First-principles data

Compound  Case  Functional  Remark  Result
a Ge vacancy near the interface of SiO2 on Si0.75Ge0.25(110) strained to Si  4.8 Å into the Si0.75Ge0.25 from interface 1, at a site bonded to 1 Ge + 3 Si  HSE  one site in one model; one charge is only metastable; the defect moves or rebonds away from this site; its rebonding leaves an atom further out short of a bond; not converged with the cell's size; this method missed its lab check  -2/-3 CTL relative to the Si0.75Ge0.25 VBM 1.08 eV; depth of the (-2/-3) level below the Si0.75Ge0.25 conduction band minimum -0.19 eV; -2/-3 trap level above the valence band edge of amorphous SiO2 4.90 eV; EC − Et (-2/-3, a-SiO2) 2.57 eV; -3/-4 CTL relative to the Si0.75Ge0.25 VBM 1.18 eV; depth of the (-3/-4) level below the Si0.75Ge0.25 conduction band minimum -0.29 eV
Pt at the Si site with added H near the interface of a HfO2/SiO2 bilayer on Si0.75Ge0.25(001) strained to match Si  Si0.75Ge0.25 side, 3.1 Å from interface 1, i.e. the upper (001) face of Si0.75Ge0.25 meeting SiO2  r²SCAN  one site in one model; not checked against measurements  0/-1 CTL relative to the Si0.75Ge0.25 VBM 0.07 eV
B on Si's site with added H near the interface of pseudomorphic Si0.75Ge0.25 on Si(001)  distance from interface 1 into the Si: 7.5 Å  TASK  one site in one model; one charge is only metastable; the passivant doesn't stay bonded at the defect; the same calculation in HSE06 missed its lab check  0/-1 CTL relative to the Si0.75Ge0.25 VBM 1.67 eV; 0/-2 CTL relative to the Si0.75Ge0.25 VBM 1.01 eV